{"formula": "Ge2Sb2Te5", "sg": "Cm", "case": "(010) surface, 12.0 Å film", "xc": "DFT (r2SCAN)", "ionization potential [eV]": 4.62}
{"formula": "YN", "sg": "Fm-3m", "case": "(001) surface, 9.6 Å film", "xc": "DFT (PBEsol)", "ionization potential [eV]": 3.18}
{"formula": "BeNaAs", "sg": "P6_3/mmc, No. 194", "case": "(11-20)-oriented surface, thickness t = 3.8 Å", "xc": "DFT (PBEsol)", "ionization potential [eV]": 4.29}
{"formula": "ordered W0.5Mo0.5Se2", "case": "sheet", "xc": "DFT (PBE)", "ionization potential [eV]": 5.19}
{"formula": "2H-CoAgO2", "case": "(11-20)-oriented surface, thickness t = 7.1 Å", "xc": "hybrid DFT (HSE06)", "ionization potential [eV]": 5.69}
{"formula": "WSSe", "sg": "P-3m1", "case": "sheet, 4 layers", "xc": "PBE+D3(BJ)", "ionization potential [eV]": 5.67}
{"formula": "Al3PAs2", "sg": "P3m1, No. 156", "case": "(11-20)-oriented surface, thickness t = 7.9 Å", "xc": "r2SCAN+D3(BJ)", "ionization potential [eV]": 5.78}
{"formula": "B3Al2As5", "sg": "C2", "case": "(100) surface, 8.2 Å film", "xc": "HSE06@PBE", "ionization potential [eV]": 4.87}
{"formula": "GaAl2As3", "case": "(100) film, about 10 Å thick ({110} on the underlying cubic axes), with P for the outermost As", "xc": "DFT (PBE)", "ionization potential [eV]": 5.32}
{"formula": "AlGaNP", "sg": "P3m1, No. 156", "case": "(11-20)-oriented surface, thickness t = 3.5 Å", "xc": "DFT (PBE)", "ionization potential [eV]": 5.62}
{"formula": "rock salt AgCl", "case": "(0 0 1)-oriented surface, thickness t = 10.9 Å", "xc": "DFT (PBEsol)", "ionization potential [eV]": 5.45, "measured": "AgCl (Fm-3m): ionisation energy = 6 eV (photoemission threshold)"}
{"formula": "ScSbSe2Te", "sg": "R3m, No. 160", "case": "sheet, 2-layer-thick film", "xc": "DFT (LDA)", "remark": "doubtful", "ionization potential [eV]": 5.84}
{"formula": "Al2AsSb", "sg": "R3m", "case": "(11-20) surface, 6.3 Å film", "xc": "PBEsol+D3(BJ)", "ionization potential [eV]": 5.11}
{"formula": "AlGaNAs", "sg": "P3m1, No. 156", "case": "(11-20)-oriented surface, thickness t = 7.2 Å", "xc": "DFT (PBE)", "ionization potential [eV]": 5.03}
{"formula": "ordered Sn0.25Si0.75", "sg": "R3m, No. 160", "case": "(11-20)-oriented surface, H-terminated 8.1 Å slab", "xc": "DFT (PBE)", "ionization potential [eV]": 4.70}
{"formula": "zinc blende HgSe", "sg": "F-43m, No. 216", "case": "(1 1 0)-oriented surface, thickness t = 4.3 Å", "xc": "DFT (LDA)", "ionization potential [eV]": 5.58, "measured": "HgSe (F-43m): ionisation energy = 5.8 eV (photoelectric threshold)"}
{"formula": "ordered Ge0.5Si0.5O2", "sg": "C222_1, No. 20", "case": "(1 1 0)-oriented surface, thickness t = 10.2 Å", "xc": "vdW-DF2", "ionization potential [eV]": 8.64}
{"formula": "MgGaScO4", "sg": "R3m, No. 160", "case": "(11-20)-oriented surface, thickness t = 8.3 Å", "xc": "DFT (PBEsol)", "ionization potential [eV]": 5.69}
{"formula": "antifluorite Li2Te", "sg": "Fm-3m, No. 225", "case": "(1 1 1)-oriented surface, thickness t = 11.3 Å", "xc": "DFT (PBE)", "ionization potential [eV]": 4.57}
{"formula": "AgNO2", "sg": "Imm2, No. 44", "case": "sheet, 3-layer-thick film", "xc": "r2SCAN+D3(BJ)", "ionization potential [eV]": 6.50}
{"formula": "Ga3PAsSb", "sg": "P3m1, No. 156", "case": "(11-20)-oriented surface, thickness t = 8.1 Å", "xc": "PBE+D3(BJ)", "ionization potential [eV]": 4.76}
{"formula": "ordered SnS1.25Se0.75", "sg": "Cm, No. 8", "case": "sheet, 2-layer-thick film", "xc": "PBE+D3(BJ)", "remark": "doubtful", "ionization potential [eV]": 6.02}
{"formula": "ZrO2", "case": "(100) film, ~7 Å thick, outermost O replaced by S", "xc": "HSE06@PBE", "ionization potential [eV]": 7.20}
{"formula": "GeSSe", "sg": "P3m1, No. 156", "case": "sheet, 4-layer-thick film", "xc": "PBEsol0", "remark": "doubtful: the step to a band edge, which was taken from another method's bands, may not hold here", "ionization potential [eV]": 6.84}